Computed values

Hg$_{0.5}$Cd$_{0.3125}$Mg$_{0.1875}$Se/GaSb interface on a (110) GaSb substrate
functional: HSE06+SOC
remark: this method failed a lab check: barrier for electrons
electron barrier from the first layer into the second: 0.848 eV

Al0.375Ga0.625As/In0.0625Al0.1875Ga0.75As on GaAs(001)
functional: HSE06+SOC
electron barrier from the first layer into the second: -0.223 eV
hole barrier from the first layer into the second: -0.133 eV
theoretical first layer's gap: 1.812 eV
theoretical second layer's gap: 1.456 eV

Zn$_{0.0625}$Cd$_{0.9375}$S$_{0.125}$Se$_{0.5625}$Te$_{0.3125}$/Zn$_{0.625}$Mg$_{0.375}$Se$_{0.375}$Te$_{0.625}$ interface on a (110) GaSb substrate
functional: HSE06+SOC
electron barrier from the first layer into the second: 0.810 eV
hole barrier from the first layer into the second: 0.081 eV
theoretical first layer's gap: 1.146 eV
theoretical second layer's gap: 2.037 eV

Cd$_{0.375}$Hg$_{0.625}$S/CdSe$_{0.25}$S$_{0.75}$ interface on a (001) InP substrate
functional: HSE06+SOC
electron barrier from the first layer into the second: 0.691 eV
hole barrier from the first layer into the second: 0.232 eV
theoretical first layer's gap: 0.926 eV
theoretical second layer's gap: 1.848 eV

In$_{0.5625}$Al$_{0.4375}$As$_{0.9375}$P$_{0.0625}$/InP interface on a (110) InP substrate
functional: HSE06+SOC
electron barrier from the first layer into the second: -0.161 eV
hole barrier from the first layer into the second: 0.207 eV
theoretical first layer's gap: 1.338 eV
theoretical second layer's gap: 1.384 eV

GaSb$_{0.875}$As$_{0.125}$/GaSb interface on a (001) InAs substrate
functional: HSE06+SOC
electron barrier from the first layer into the second: 0.162 eV
hole barrier from the first layer into the second: -0.039 eV
theoretical first layer's gap: 0.487 eV
theoretical second layer's gap: 0.610 eV

GaSb/In$_{0.0625}$Al$_{0.9375}$As$_{0.75}$Sb$_{0.25}$ interface on a (001) InAs$_{0.625}$P$_{0.375}$ substrate
functional: HSE06+SOC
electron barrier from the first layer into the second: -0.089 eV
hole barrier from the first layer into the second: 0.794 eV
theoretical first layer's gap: 0.670 eV
theoretical second layer's gap: 1.374 eV

Ga$_{0.25}$In$_{0.75}$As/InP$_{0.9375}$As$_{0.0625}$ interface on a (001) InP substrate
functional: HSE06+SOC
electron barrier from the first layer into the second: 0.400 eV
hole barrier from the first layer into the second: 0.461 eV
theoretical first layer's gap: 0.448 eV
theoretical second layer's gap: 1.309 eV

Zn$_{0.125}$Cd$_{0.6875}$Mg$_{0.1875}$S/ZnSe interface on a (110) GaAs substrate
functional: HSE06+SOC
electron barrier from the first layer into the second: 0.398 eV
hole barrier from the first layer into the second: -0.637 eV
theoretical first layer's gap: 2.556 eV
theoretical second layer's gap: 2.318 eV

ZnSe0.9375Te0.0625/ZnS0.625Te0.375 on GaAs(001)
functional: HSE06+SOC
electron barrier from the first layer into the second: 0.134 eV
hole barrier from the first layer into the second: -0.284 eV
theoretical first layer's gap: 2.180 eV
theoretical second layer's gap: 2.030 eV

Ga$_{0.25}$In$_{0.75}$P/GaP$_{0.5625}$As$_{0.4375}$ interface on a (001) GaAs substrate
functional: HSE06+SOC
electron barrier from the first layer into the second: 0.303 eV
hole barrier from the first layer into the second: -0.207 eV
theoretical first layer's gap: 1.615 eV
theoretical second layer's gap: 1.711 eV

Al0.6875In0.3125P/In0.3125Al0.6875P0.875Sb0.125 interface on a (001) Al0.6875In0.3125P substrate
functional: HSE06+SOC
electron barrier from the first layer into the second: -0.002 eV
hole barrier from the first layer into the second: -0.504 eV
theoretical first layer's gap: 2.186 eV
theoretical second layer's gap: 1.680 eV

β-In0.25Al0.75GaO3/β-AlGaO3 interface on a (010) β-In0.25Al0.75GaO3 substrate
functional: a dielectric-dependent hybrid+SOC
electron barrier from the first layer into the second: 0.562 eV
theoretical first layer's gap: 5.548 eV
theoretical second layer's gap: 6.134 eV

In0.1875Al0.8125As0.6875P0.3125/Al0.25Ga0.75As0.625P0.375 on GaAs(001)
functional: HSE06+SOC
electron barrier from the first layer into the second: 0.200 eV
hole barrier from the first layer into the second: -0.328 eV
theoretical first layer's gap: 1.976 eV
theoretical second layer's gap: 1.847 eV

MgS/Hg0.5Mg0.5S on GaAs(001)
functional: HSE06+SOC
electron barrier from the first layer into the second: -1.538 eV
hole barrier from the first layer into the second: -0.990 eV
theoretical first layer's gap: 4.534 eV
theoretical second layer's gap: 2.006 eV

BaTiO$_{3}$/PbHfO$_{3}$ interface on a (001) BaTiO$_{3}$ substrate
functional: a dielectric-dependent hybrid+SOC
remark: this method failed a lab check: barrier for electrons
electron barrier from the first layer into the second: 0.330 eV

Ga$_{0.5625}$Al$_{0.4375}$P/AlP$_{0.9375}$As$_{0.0625}$ interface on a (001) Al$_{0.3125}$Ga$_{0.6875}$P substrate
functional: HSE06+SOC
electron barrier from the first layer into the second: -0.356 eV
hole barrier from the first layer into the second: 0.274 eV
theoretical first layer's gap: 2.233 eV
theoretical second layer's gap: 2.151 eV

MgSe$_{0.6875}$S$_{0.3125}$/CdS interface on a (001) InP substrate
functional: HSE06+SOC
electron barrier from the first layer into the second: -1.277 eV
hole barrier from the first layer into the second: -0.284 eV
theoretical first layer's gap: 3.653 eV
theoretical second layer's gap: 2.092 eV

KSb$_{0.25}$Nb$_{0.75}$O$_{3}$/PbTiO$_{3}$ interface on a (001) PbTiO$_{3}$ substrate
functional: a dielectric-dependent hybrid+SOC
remark: this method failed a lab check: barrier for electrons
electron barrier from the first layer into the second: 0.486 eV

LaScO$_{3}$/PbHfO$_{3}$ interface on a (001) PbHfO$_{3}$ substrate
functional: a dielectric-dependent hybrid+SOC
remark: this method failed a lab check: barrier for electrons
electron barrier from the first layer into the second: -1.793 eV

AlAs0.875Sb0.125/InAs on InP(001)
functional: HSE06+SOC
electron barrier from the first layer into the second: -0.839 eV
hole barrier from the first layer into the second: -0.379 eV
theoretical first layer's gap: 1.537 eV
theoretical second layer's gap: 0.319 eV

GaAs0.6875P0.3125/GaAs on GaAs(110)
functional: HSE06+SOC
electron barrier from the first layer into the second: -0.101 eV
hole barrier from the first layer into the second: -0.099 eV
theoretical first layer's gap: 1.505 eV
theoretical second layer's gap: 1.304 eV

AlSb$_{0.625}$As$_{0.375}$/GaSb$_{0.875}$As$_{0.125}$ interface on a (001) InP substrate
functional: HSE06+SOC
electron barrier from the first layer into the second: -0.069 eV
hole barrier from the first layer into the second: -0.685 eV
theoretical first layer's gap: 1.414 eV
theoretical second layer's gap: 0.659 eV

In$_{0.4375}$Al$_{0.5625}$As$_{0.375}$Sb$_{0.625}$/In$_{0.6875}$Al$_{0.3125}$As$_{0.25}$Sb$_{0.75}$ interface on a (001) InAs substrate
functional: HSE06+SOC
electron barrier from the first layer into the second: -0.231 eV
hole barrier from the first layer into the second: -0.272 eV
theoretical first layer's gap: 1.099 eV
theoretical second layer's gap: 0.596 eV